Computed values

## orthorhombic K₄O(NO₂)₂ (#68)
r2SCAN shifted to the HSE06 gap results
refractive index at 589 nm (along a): 1.51
refractive index at 589 nm (along b): 1.45
refractive index at 589 nm (along c): 1.48